MnFeSn [Cmcm] by r2SCAN meta-GGA -> volumetric mass density 7.95 g/cm3, atomisation energy per atom 3.62 eV/atom, total density of states (TDOS) at EF 0.453 per eV per atom
Cu5AlO3S [P1] by r2SCAN+rVV10 -> volumetric mass density 6.18 g/cm3, decomposition energy (negative if stable) 85 meV atom⁻¹, atomisation energy per atom 4.70 eV/atom, total density of states (TDOS) at EF 0.11 per eV per atom
Ge5OSe4 [P-3] by r2SCAN meta-GGA -> volumetric mass density 4.89 g/cm3, decomposition energy (negative if stable) 42 meV atom⁻¹, atomisation energy per atom 3.66 eV/atom
Te8O17F15 [P1] by HSE06 hybrid DFT -> volumetric mass density 4.36 g/cm3, decomposition energy (negative if stable) 19 meV atom⁻¹
Sr2La3Ti2V2N10 [I4/mmm] by r2SCAN meta-GGA -> volumetric mass density 5.77 g/cm3, decomposition energy (negative if stable) 7 meV atom⁻¹, atomisation energy per atom 5.87 eV/atom, total density of states (TDOS) at EF 0.09 per eV per atom
Sc4MnRh6Si6 [Im-3m], non-spin-polarized by r2SCAN meta-GGA -> volumetric mass density 6.70 g/cm3, atomisation energy per atom 5.66 eV/atom, total density of states (TDOS) at EF 0.543 per eV per atom
Y2NbS5 [P-3] by r2SCAN+rVV10 -> volumetric mass density 3.84 g/cm3, decomposition energy (negative if stable) 73 meV atom⁻¹, atomisation energy per atom 5.76 eV/atom, total density of states (TDOS) at EF 0.41 per eV per atom
GaC [C2] by r2SCAN+rVV10 -> volumetric mass density 4.85 g/cm3, decomposition energy (negative if stable) 39 meV atom⁻¹, atomisation energy per atom 5.33 eV/atom, total density of states (TDOS) at EF 0.13 per eV per atom
CuZr2O5 [P212121] by r2SCAN meta-GGA -> volumetric mass density 5.50 g/cm3, decomposition energy (negative if stable) 127 meV atom⁻¹, atomisation energy per atom 6.56 eV/atom
Cu3Si [I4/mmm], no spin by r2SCAN meta-GGA -> volumetric mass density 7.82 g/cm3, atomisation energy per atom 4.13 eV/atom, total density of states (TDOS) at EF 0.289 per eV per atom
MnCo7Al6 [R-3] by r2SCAN meta-GGA -> volumetric mass density 6.58 g/cm3, decomposition energy (negative if stable) 22 meV atom⁻¹, atomisation energy per atom 4.60 eV/atom, total density of states (TDOS) at EF 0.36 per eV per atom
Ba4Ni5Ti4O20 [P3m1] by r2SCAN+U -> volumetric mass density 5.70 g/cm3